formula	symmetry	case	functional	remark	E_rel (q = -1, from the q = 0 geometry) [eV]
monoclinic HfO2	P21/c	point defect Ca_Hf, total spin moment of 0 μB in the 0 charge state and 1 μB in the -1 charge state, with a metastable structure in the -1 charge state	HSE	one charge is never the lowest (negative U); such values missed their lab check	4.14